Compound, Space group, System, Theory, Defect formation energy [eV]
Ga7P6As, Cm, "neutral P vacancy defect (Vac(P)) (site 6 of 6), 28-atom cell, from the pure elements", r2SCAN, 3.74